Crystal & Symmetry & Case & expt. & Functional & Remark & Result \\
\hline
Bi2Sb4Se9 & - & 2D sheet & - & PET-MAD-S 1.6 (machine-learned potential) & - & formation energy -0.3 eV/atom \\
rock-salt HfN & Fm-3m & C substituting for N, 1 in 16 & - & r2SCAN meta-GGA & doubtful & substitution energy 0.9 eV \\
Pb3ZrTiSnO9 & Pm & - & - & MACE-MPA-0 (machine-learned potential) & - & formation energy -2.2 eV/atom \\
InAlAsSb & R3m & (11-20) surface, 6.6 Å film & - & DFT (PBEsol) & - & ionization energy 5.0 eV \\
Ag2CuSn & Pmmn & (100) surface, 4.7 Å film & - & DFT (PBEsol) & doubtful: it includes the strain energy of another functional's geometry & surface energy 0.9 J/m2 \\
chalcopyrite AgGaSe2 & - & - & formation enthalpy -239.4 kJ/mol (298 K, EMF) & DFT (PBE) & doubtful: it includes the strain energy of another functional's geometry & formation energy -0.4 eV/atom \\
Si4GeC3 & Cm & neutral silicon vacancy (site 1 of 4), simulation box of 32 atoms & - & DFT (PBE) & - & density of states within about 0.4 eV of the Fermi level 0.100 states/eV per atom \\
zinc-blende CdS & F-43m & neutral Cd vacancy, 32-atom cell & - & DFT (PBEsol) & - & mean outward shift of the defect site's first shell of neighbours -0.138 Å; largest shift of a host atom 0.138 Å \\
NaLaO2 & I41/amd & (110) surface, 5.1 Å film & - & DFT (PBE) & - & surface energy 1.2 J/m2 \\
1T-HfS2 & P-3m1 & - & - & DFT-LDA & - & hole mass (harmonic mean over directions) 0.647 m_e \\
ZnSiN2 & R3m & (11-20) facet, 9.3 Å thick film & - & HSE06@PBE & - & electron affinity 3.9 eV \\
MnPS3 & C2/m & manganese-site cadmium, 1 of 6 replaced & - & rev-vdW-DF2 & - & lattice constant a 6.036 Å; lattice constant b 10.47 Å; lattice constant c 6.736 Å; mean distance from the doped site to its 6 nearest neighbours 2.708 Å; change in volume per atom 1.958 % \\
ZnNiCr4Se8 & F-43m & - & - & r2SCAN meta-GGA & doubtful: it includes the strain energy of another functional's geometry & formation energy -0.8 eV/atom \\
delafossite CuInO2 & - & neutral indium interstitial, 28-atom simulation cell, with respect to the elemental phases & - & DFT (PBE) & doubtful: it includes the strain energy of another functional's geometry & formation energy 2.7 eV \\
CdGeI4 & Pm & - & - & PBE+D3(BJ) & - & formation energy -0.7 eV/atom \\
TaNbAsP & Imm2 & (100) facet, 6.7 Å thick film & - & DFT (PBEsol) & - & work function 4.8 eV \\